Computed values

crystal, system, theory, net unpaired spin on all hafnium atoms combined [electrons], net unpaired spin on all niobium atoms combined [electrons], net unpaired spin on all oxygen atoms combined [electrons]
monoclinic HfO₂, "(Nb_Hf–Oᵢ) defect complex, charge -2, spin 1/2, about C1 symmetry", DD-PBE0 on HSE06 geometries, 0.03, 0.78, 0.19